{"formula": "CaMn4Ga8", "sg": "I4/mmm", "xc": "DFT-r2SCAN", "mean Bader atomic volume of calcium [Å3]": 13.6, "mean Bader atomic volume of manganese [Å3]": 13.5, "mean Bader atomic volume of gallium [Å3]": 17.9}
{"formula": "TiMnGa2", "sg": "P4/mmm", "xc": "DFT-r2SCAN", "avg. Bader charge (Ti) [e]": 1.14, "avg. Bader charge (Mn) [e]": 0.10, "avg. Bader charge (Ga) [e]": -0.62}
{"formula": "EuSc2Te4", "sg": "P2/m", "xc": "r2SCAN+rVV10", "mean atomic volume [Å3/atom]": 32.1}
{"formula": "Y2CoS", "sg": "Cmcm", "xc": "DFT-r2SCAN", "formation energy per atom [eV per atom]": -1.20}